First-principles data

amorphous InGaZnO<sub>4</sub> generated with a cooling rate of 3 K/ps, O atom (bonded to 1 In and 2 Ga; 3.15 Å from the defect) at an O vacancy (charge 0; the missing O was bonded to 1 In and 2 Ga; nearest metals Ga at 1.5 Å, Ga at 1.7 Å, In at 2.4 Å, In at 3.2 Å and Ga at 3.6 Å) | LAK on r2SCAN geometries (remark: such values missed their lab check; a learned potential made the glass) | NQCC C_Q for ¹⁷O 5.84 MHz